Computed values

Crystal, Space group, System, Theory, Remark, ΔE_sub [eV]
delafossite AgAlO2, "R-3m, no. 166", "Zn_Al defect, 1 out of 7", vdW-DF2, doubtful: it includes the strain energy of another functional's geometry, 5.74
HgInCl, I4/mmm, "Cd substituting for In, 1 in 10", r²SCAN+rVV10, -, 0.47
CaSeO4, "Cmce, no. 64", "N_O defect (site 1 of 3), 1 out of 16", r2SCAN meta-GGA, -, 4.75
hexagonal InGaO3, -, "Al_In defect, 1 out of 8", DFT-LDA, doubtful: it includes the strain energy of another functional's geometry, -3.09
CaLaFeSnO6, "Pc, no. 7", "Cl_O defect (site 6 of 6), 1 out of 24", r2SCAN meta-GGA, not the ground state, 3.02
PtPd4InGe, "P4/mmm, no. 123", "Al_Pt defect, 1 out of 4", PET-OMat-S (machine-learned potential), -, -0.50
In3GaSe4, "P-1, no. 2", "Cd_In defect (site 3 of 3), 1 out of 12", rVV10, doubtful, 0.58
In5GaSb6, "Cm, no. 8", "As_Sb defect (site 4 of 6), 1 out of 18", DFT-LDA, doubtful: it includes the strain energy of another functional's geometry, -0.25